{"formula": "Ti2Nb3Co4CuGe4Si", "sg": "I-4m2", "xc": "HSE06", "computed bandgap [eV]": 1.01}
{"formula": "As2Se3", "sg": "R-3m", "xc": "HSE06", "computed bandgap [eV]": 0.83, "lab value": "As2Se3 (amorphous): optical gap = 1.8 eV (300 K, optical absorption)"}
{"formula": "HfWRe2N6", "sg": "C2221", "xc": "r²SCAN", "net magnetization [Bohr magnetons per atom]": 0.00}
{"formula": "Ag2HgSiTe4", "sg": "Pc", "xc": "r²SCAN", "ΔH_f [eV per atom]": -0.15}
{"formula": "(1 0 1)-oriented Li2GeSe2 surface", "sg": "P21/m", "xc": "r²SCAN+rVV10", "γ_surf [J m-2]": 0.34}
{"formula": "MgNi3B2", "sg": "Cccm", "xc": "r²SCAN", "volume per atom [Å^3/atom]": 9.9}
{"formula": "(0 0 1)-oriented Bi3NbO7 surface", "sg": "C2221", "xc": "r²SCAN", "γ_surf [J m-2]": 0.52}
{"formula": "PbTe", "sg": "Cmcm", "xc": "HSE06, on the structure from rev-vdW-DF2, of the electrons alone, at long wavelengths", "HSE06 birefringence": 1.184, "n_HSE06": 4.394, "lab value": "PbTe (Fm-3m): refractive index = 5.76 (at 8266 nm)"}